Simulation summary

formula, symmetry, case, theory, remark, result
cubic diamond (carbon), -, "substitutional Re dopant, in its lowest form at each charge", DFT-HSE06, -, "relaxation volume (charge -1, Fermi level at the valence band top) 14.5 Å³; relaxation volume (charge -1, Fermi level at the conduction band bottom) 13.7 Å³; slope of the formation energy with tensile biaxial strain in the (001) plane (charge -1, Fermi level at the valence band top) -751 meV/%; slope of the formation energy with tensile strain under uniaxial stress along [110] (charge -1, Fermi level at the valence band top) -372 meV/%"
monoclinic hafnium(IV) oxide, -, "O monovacancy neighboring F on the O site, in its lowest form at each charge", DFT-HSE06, the pair may not be bound; not checked against measurements, "relaxation volume (charge +2, Fermi level at the valence band top) -0.8 Å³; relaxation volume (charge +2, Fermi level at the conduction band bottom) -0.7 Å³"
hexagonal lanthanum sesquioxide, #164, "O monovacancy neighboring Ge on the La site, in its lowest form at each charge", DFT-r2SCAN, not checked against measurements, "relaxation volume (charge +1, Fermi level at the valence band top) 0.4 Å³; relaxation volume (charge +1, Fermi level at the conduction band bottom) 0.7 Å³; slope of the formation energy with tensile biaxial strain in the (001) plane (charge +1, Fermi level at the valence band top) 220 meV/%; slope of the formation energy with tensile strain under uniaxial stress along [100] (charge +1, Fermi level at the valence band top, minimum over orientations) 36 meV/%; slope of the formation energy with tensile strain under uniaxial stress along [100] (charge +1, Fermi level at the valence band top, maximum over orientations) 55 meV/%"
red copper oxide (Cu2O), #224, "H interstitial neighboring the H interstitial, in its lowest form at each charge", HSEsol, not checked against measurements, "relaxation volume (charge 0) 10.9 Å³; slope of the formation energy with tensile biaxial strain in the (001) plane (charge 0, minimum over orientations) -48 meV/%; slope of the formation energy with tensile biaxial strain in the (001) plane (charge 0, maximum over orientations) 19 meV/%; slope of the formation energy with tensile strain under uniaxial stress along [110] (charge 0, minimum over orientations) -56 meV/%; slope of the formation energy with tensile strain under uniaxial stress along [110] (charge 0, maximum over orientations) 27 meV/%"
zircon-type hafnium(IV) silicate, -, "La on the Hf site, in its lowest form at each charge", DFT-HSE06, not checked against measurements, "relaxation volume (charge +1, Fermi level at the valence band top) 19.3 Å³; relaxation volume (charge +1, Fermi level at the conduction band bottom) 23.3 Å³"
wurtzite gallium mononitride, #186, "Ta on the Ga site, in its lowest form at each charge", HSEsol, not checked against measurements, "relaxation volume (charge +2, Fermi level at the valence band top) 6.5 Å³; relaxation volume (charge +2, Fermi level at the conduction band bottom) 18.3 Å³; slope of the formation energy with tensile biaxial strain in the (001) plane (charge +2, Fermi level at the valence band top) -220 meV/%; slope of the formation energy with tensile strain under uniaxial stress along [100] (charge +2, Fermi level at the valence band top) -74 meV/%"
B2 nickel monoaluminide, -, Sn on the Ni site, DFT-PBEsol, not checked against measurements, relaxation volume 14.8 Å³; slope of the formation energy with tensile biaxial strain in the (001) plane -111 meV/%; slope of the formation energy with tensile strain under uniaxial stress along [100] -34 meV/%
W, Im-3m, "interstitial F, most stable site, F next to 4 W", DFT-r2SCAN, "rough, from a coarse k-mesh", relaxation volume 11.0 Å³
diamond cubic elemental silicon, -, "Ta interstitial, in its lowest form at each charge", DD-r2SCAN, -, "relaxation volume (charge -1, Fermi level at the valence band top) 3.9 Å³; relaxation volume (charge -1, Fermi level at the conduction band bottom) 6.6 Å³; slope of the formation energy with tensile biaxial strain in the (001) plane (charge -1, Fermi level at the valence band top) -31 meV/%; slope of the formation energy with tensile strain under uniaxial stress along [110] (charge -1, Fermi level at the valence band top) -14 meV/%"
ordered Hf0.5Zr0.5O2, #7, "Mg on the Hf site, an ordered alloy, in its lowest form at each charge", DD-r2SCAN, not checked against measurements, "relaxation volume (charge -1, Fermi level at the valence band top) 1.3 Å³; relaxation volume (charge -1, Fermi level at the conduction band bottom) -0.9 Å³"
w-aluminium nitride, -, "P on the N site, in its lowest form at each charge", DFT-r2SCAN, not checked against measurements, relaxation volume (charge 0) 15.4 Å³; slope of the formation energy with tensile biaxial strain in the (001) plane (charge 0) -303 meV/%; slope of the formation energy with tensile strain under uniaxial stress along [100] (charge 0) -108 meV/%
YAl2, #227, Y antisite on the Al site, DFT-r2SCAN, -, relaxation volume (96-site supercell) 19.2 Å³; Bader charge of the antisite Y atom 0.83 e
β-Ga2O3, C2/m, "Ni on Ga's site, in its lowest form at each charge", DFT-HSE06, not checked against measurements, "relaxation volume (charge -1, Fermi level at the valence band top) 2.6 Å³; relaxation volume (charge -1, Fermi level at the conduction band bottom) -4.8 Å³"
ScAl2, #227, Sc antisite on the Al site, DFT-r2SCAN, -, relaxation volume (192-site supercell) 12.7 Å³; distance from the defect atom to the nearest Al atom 2.72 Å
4H-carborundum, -, "H interstitial neighboring the H interstitial, in its lowest form at each charge", DD-r2SCAN, not checked against measurements, relaxation volume (charge 0) 4.5 Å³; slope of the formation energy with tensile biaxial strain in the (001) plane (charge 0) -133 meV/%; slope of the formation energy with tensile strain under uniaxial stress along [100] (charge 0) -53 meV/%
alpha-Ti, P63/mmc, Ga on Ti's site, DFT-PBEsol, this method missed its lab check, relaxation volume -3.4 Å³; slope of the formation energy with tensile biaxial strain in the (001) plane 42 meV/%; slope of the formation energy with tensile strain under uniaxial stress along [100] 12 meV/%
zinc-blende Si0.5Ge0.5, -, "Mn interstitial, an ordered alloy, in the lowest form on its migration path", DFT-r2SCAN, not checked against measurements, "relaxation volume (charge +1, Fermi level at the valence band top) 8.6 Å³; relaxation volume (charge +1, Fermi level at the conduction band bottom) 5.8 Å³"
c-boron nitride, -, "N monovacancy neighboring O on the N site, in its lowest form at each charge", DFT-r2SCAN, not checked against measurements, "relaxation volume (charge 0) -0.8 Å³; slope of the formation energy with tensile biaxial strain in the (001) plane (charge 0, minimum over orientations) -1 meV/%; slope of the formation energy with tensile biaxial strain in the (001) plane (charge 0, maximum over orientations) 92 meV/%; slope of the formation energy with tensile strain under uniaxial stress along [110] (charge 0, minimum over orientations) -158 meV/%; slope of the formation energy with tensile strain under uniaxial stress along [110] (charge 0, maximum over orientations) 158 meV/%"
alpha-germanium, -, "substitutional Co dopant, in its lowest form at each charge", DD-r2SCAN, -, "relaxation volume (charge -1, Fermi level at the valence band top) -4.3 Å³; relaxation volume (charge -1, Fermi level at the conduction band bottom) -12.1 Å³; slope of the formation energy with tensile biaxial strain in the (001) plane (charge -1, Fermi level at the valence band top) 26 meV/%; slope of the formation energy with tensile strain under uniaxial stress along [110] (charge -1, Fermi level at the valence band top, minimum over orientations) 13 meV/%; slope of the formation energy with tensile strain under uniaxial stress along [110] (charge -1, Fermi level at the valence band top, maximum over orientations) 13 meV/%"
alpha-quartz SiO2, P3221, "B on Si's site next to C on O's site, in its lowest form at each charge", DFT-r2SCAN, not checked against measurements, "relaxation volume (charge -1, Fermi level at the valence band top) -1.4 Å³; relaxation volume (charge -1, Fermi level at the conduction band bottom) -16.3 Å³"
face-centered cubic platinum, -, substitutional Cd dopant, RPBE, the same calculation in PBEsol missed its lab check, relaxation volume 3.4 Å³; slope of the formation energy with tensile biaxial strain in the (111) plane -36 meV/%; slope of the formation energy with tensile strain under uniaxial stress along [100] -8 meV/%
monoclinic ZrO2, P21/c, "vacancy of O, in its lowest form at each charge", DFT-r2SCAN, not checked against measurements, relaxation volume (charge 0) -1.1 Å³; slope of the formation energy with tensile biaxial strain in the (001) plane (charge 0) -12 meV/%; slope of the formation energy with tensile strain under uniaxial stress along [100] (charge 0) -1 meV/%
corundum (aluminum(III) oxide), -, "H interstitial neighboring the H interstitial, in its lowest form at each charge", DD-r2SCAN, not checked against measurements, "relaxation volume (charge +2, Fermi level at the valence band top) 7.8 Å³; relaxation volume (charge +2, Fermi level at the conduction band bottom) 23.9 Å³; slope of the formation energy with tensile biaxial strain in the (001) plane (charge +2, Fermi level at the valence band top) 36 meV/%; slope of the formation energy with tensile strain under uniaxial stress along [100] (charge +2, Fermi level at the valence band top, minimum over orientations) -6 meV/%; slope of the formation energy with tensile strain under uniaxial stress along [100] (charge +2, Fermi level at the valence band top, maximum over orientations) 22 meV/%"
bcc columbium, -, "Zn-vacancy complex, in the lowest form on its migration path", DFT-PBEsol, this method missed its lab check, relaxation volume -11.8 Å³
cubic yttrium sesquioxide, -, "Cu on the Y site, in its lowest form at each charge", DFT-r2SCAN, not checked against measurements, "relaxation volume (charge -1, Fermi level at the valence band top) -3.0 Å³; relaxation volume (charge -1, Fermi level at the conduction band bottom) -7.4 Å³"
cubic scandium sesquioxide, #206, "F on the O site, in its lowest form at each charge", DFT-HSE06, not checked against measurements, relaxation volume (charge 0) 3.8 Å³
nickel monosilicide (NiSi), #62, "Si self-interstitial, having pushed one Ni off its site", DFT-r2SCAN, -, relaxation volume (192-site supercell) 18.7 Å³; distance from the defect atom to the nearest Ni atom 2.18 Å; Bader charge of the Si defect atom 0.24 e
β-trisilicon tetranitride, -, "Nb on the Si site, in its lowest form at each charge", DFT-HSE06, not checked against measurements, relaxation volume (charge 0) 10.5 Å³
fcc elemental rhodium, -, "Sn-vacancy complex, in the lowest form on its migration path", DFT-r2SCAN, the same calculation in PBEsol missed its lab check, relaxation volume 0.5 Å³
rock-salt zirconium(III) nitride, #225, Ag on the Zr site, RPBE, not checked against measurements, relaxation volume 3.1 Å³; slope of the formation energy with tensile biaxial strain in the (001) plane -71 meV/%; slope of the formation energy with tensile strain under uniaxial stress along [100] -29 meV/%
fluorite calcium difluoride, -, "F monovacancy, in its lowest form at each charge", DFT-HSE06, not checked against measurements, relaxation volume (charge 0) 1.1 Å³
scandium trialuminide (Al3Sc), #221, "Mg replacing Sc at the coherent twin interface with (111) twin plane, a mirror twin", r2SCAN (VASP), -, relaxation volume (far from the fault) 1.7 Å³